DFT results

crystal	space group	theory	remark	energy of mixing from TiIr3 and TiRh3 in the Pm-3m structure [meV/atom]
IrRh5Ti2	I4/mmm	WC	doubtful: it includes the strain energy of another functional's geometry	-2.387